Calculated properties

| Formula | Symmetry | Case | Method | Theoretical direct band gap [eV] | measured |
|---|---|---|---|---|---|
| Sc₇InN₈ | P2/m | +3% biaxial strain in the (001) plane, other dimensions held | DFT (PBE) | 0.354 | - |
| β-silicon nitride | - | - | HSE06 hybrid DFT | 5.966 | Si3N4 (c (cubic), Fd-3m): band gap 4.8 eV |
| CdMg₅Te₆ | C2 | +1% uniaxial strain along [010] | r2SCAN meta-GGA | 1.650 | - |
| YScAlN₃ | P3m1 | - | GW (G0W0 from LDA) | 2.489 | - |
| Sb2Se3 | Pnma | - | PBE0@PBE | 1.873 | smallest direct gap 1.17 eV (orthorhombic, 298 K) |
| zinc-blende SiGe | F-43m | - | HSE03 | 2.053 | - |
| YScTa₂O₈ | P2 | +1.6% uniaxial strain along [010] | HSE03 | 5.514 | - |
| Al₃P₂As | Imm2 | +2% uniaxial strain along [001], other dimensions held | r2SCAN meta-GGA | 1.951 | - |